First-principles data

ScZr9In2 (P4/mmm), Cd substituting for In, 1 in 8 | HSE06 | electronic density of states near the Fermi level (within about 0.4 eV) 0.836 states/eV per atom